With one-shot HSE06 on r2SCAN+rVV10 orbitals and geometries, we obtain for a free-standing (001) film of 6 cation layers cut from tetragonal (P42/nmc) Hf0.5Zr0.5O2 (indexed on a 3.6 × 3.6 × 5.2 Å cell, Hf and Zr in alternate planes, at +1.5% biaxial strain, bare, held to its symmetry) (remark: not checked against measurements; keeps its phase only while its symmetry is held) a surface energy (mean of both faces, relative to the equally strained crystal) of 1.30 J/m2 and an energy relative to the bulk monoclinic (P21/c) phase without strain of 515.0 meV per cation.

Calculations on a substrate-free HfO2 film 5 cation layers thick, cut parallel to the (-111) plane of the monoclinic P21/c crystal (2×1 lateral cell, bare surfaces) with PBEsol on r2SCAN+rVV10 geometries (remark: not checked against measurements) yield a surface energy (mean of both faces) of 1.18 J/m2, an energy relative to the bulk monoclinic (P21/c) phase of 320.6 meV per cation and a magnitude of the difference between its faces' vacuum levels of 0.00 eV.

With r2SCAN+rVV10, we obtain for free-standing wz-ZnO(0001) (bulk space group P6_3mc, thickness of 6 cation layers) (2×2 supercell, 2 Cl⁻ adsorbed on the positive surface and as many H⁺ on the negative surface per 36 Å² cell) (remark: not checked against measurements) a surface energy (mean of both faces, relative to the crystal and free HCl at 0 K) of 0.25 J/m2 and an energy relative to the bulk wurtzite (P63mc) phase and free HCl at 0 K of 47.5 meV per cation.

With PBEsol on r2SCAN+rVV10 geometries, we obtain for a substrate-free ZrO2 film 5 cation layers thick, cut parallel to the (-111) plane of the monoclinic P21/c crystal (H2O uptake: 4 per 44 Å² per face) (remark: the same calculation in r2SCAN+rVV10 missed its lab check) a surface energy (mean of both faces, relative to the crystal and free H2O at 0 K) of -0.50 J/m2 and an energy change from the bare film (per H2O taken up, negative if favorable) of -1.093 eV.

Calculations on a free-standing (101) film of 4 cation layers cut from anatase (I41/amd) TiO2 (2×1 cell, with 2 × (O replaced by NH) on each face per 39 Å² cell) with one-shot HSE06 on r2SCAN+rVV10 orbitals and geometries (remark: not checked against measurements) yield a surface energy (mean of both faces, relative to the crystal and free NH3 and H2O at 0 K) of 1.29 J/m2 and an energy change from the bare film (per O replaced by NH, taking up NH3 and giving off H2O, negative if favorable) of 0.867 eV.

Calculations on a freestanding (11-20)-oriented α-Al2O3 (corundum structure, R-3c) film 2 cation layers thick (Miller indices referred to a 4.8 × 4.8 × 13.0 Å cell, clean surface) with r2SCAN on r2SCAN+rVV10 geometries (remark: not checked against measurements; it may have no barrier to the lower form; only metastable) yield a surface energy (mean of both faces) of 2.19 J/m2, an energy relative to the bulk α (corundum, R-3c) phase of 1211.7 meV per cation and a magnitude of the difference between its faces' vacuum levels of 0.00 eV.

With rev-vdW-DF2, we obtain for a (100) slab of dinickel silicide (Pnma) (outer planes as cut: Si/Si/Ni/Ni at depths of 0.0/0.4/0.6/1.2 Å, axes: 5.0 × 3.7 × 7.0 Å) (remark: not checked against measurements) a surface energy (at mid-range chemical potentials) of 2.25 J/m2, a surface energy (Si-poor limit) of 2.51 J/m2 and a surface energy (Si-rich limit) of 1.99 J/m2.